Simulation summary

LaPdCu (space group C2/m) | DFT-r2SCAN | La 5d projected DOS at the Fermi level (states/eV per La atom): 1.04 | La 4f projected DOS at the Fermi level (states/eV per La atom): 0.087 | Pd 4d projected DOS at the Fermi level (states/eV per Pd atom): 0.14 | Cu 3d projected DOS at the Fermi level (states/eV per Cu atom): 0.075